NbPt$_{2}$ (Immm, No. 71), +3% uniaxial strain along [010], other dimensions held
functional: HISS
lowest zone-centre optic mode frequency (negative when imaginary): 100.2 cm-1

NbS2 (P63/mmc)
functional: HSE06+D3(BJ)
volume: 17.6 A^3/atom

ZrRhAl$_{2}$ (Cmcm, No. 63)
functional: r²SCAN
electron-phonon mass enhancement parameter λ: 0.476
electron mean free path at 300 K: 4.824 nm

ordered W$_{2.5}$Mo$_{0.5}$Al (P$\bar{4}$m2, No. 115)
functional: r²SCAN
electron-phonon resistivity at 300 K: 22.7 micro-ohm cm